First-principles data

Within r2SCAN meta-GGA, NbMo₃S₄Se₄ [No. 6] is found to have a theoretical band gap of 0.0 eV. ordered Hf₀.₂₅Zr₀.₇₅O₂ [No. 111] (-1% (001) biaxial strain) was studied in HSE06@PBE, where its theoretical band gap equals 6.2 eV. InGaPAs [R3m] (+0.75% biaxial strain in the (0001) plane) was studied in DFT-LDA, where its theoretical band gap equals 0.0 eV. YGe₂InTe₅ [No. 156] (-3% (0001) biaxial strain, out-of-plane dimension fixed) was studied in rev-vdW-DF2, where its theoretical band gap equals 0.0 eV. An ultrathin sheet of ordered SnS₀.₅Se₁.₅ was studied in HSEsol, where its theoretical band gap equals 1.4 eV. Within HSE06@PBE, Bi₂InGaO₆ [No. 187] is found to have a theoretical band gap of 2.3 eV. Within HSE06 hybrid DFT, Nb₂TiVO₈ [No. 8] (-1.6% (001) biaxial strain) is found to have a theoretical band gap of 0.0 eV. Within HSEsol, ottemannite tin sesquisulfide (+1% (010) biaxial strain) is found to have a theoretical band gap of 1.2 eV. When unstrained Sn2S3 (Pnma) is measured, the band gap is 1.1 eV. chromium(III) sulfide [No. 148] (in the Cr₂Se₃ lattice) was studied in DFT (PBE), where its theoretical band gap equals 0.2 eV. As measured, unstrained Cr2S3 (phase not stated) has a band gap of 0.9 eV. Within DFT (PBEsol), Ba2TiPbO6 [P4/mmm] (at 4 GPa) is found to have a theoretical band gap of 0.3 eV. Within DFT (PBE), PbCuSe₂ [No. 123] is found to have a theoretical band gap of 0.0 eV. Within HSE06 hybrid DFT, silicon ditelluride [No. 164] (in the VTe₂ lattice) is found to have a theoretical band gap of 0.0 eV. Within DFT (PBE), nickel stannate [No. 148] is found to have a theoretical band gap of 0.7 eV. WMoTeSe₃ [No. 1] (+2% uniaxial strain parallel to [001]) was studied in HSE06@PBE, where its theoretical band gap equals 1.2 eV. K₂CdSiSe₄ [No. 82] was studied in HSEsol, where its theoretical band gap equals 2.8 eV. Pd₂Au₃Cu₂Si₃ [No. 10] (-1.6% uniaxial strain parallel to [010]) was studied in DFT (PBEsol), where its theoretical band gap equals 0.0 eV.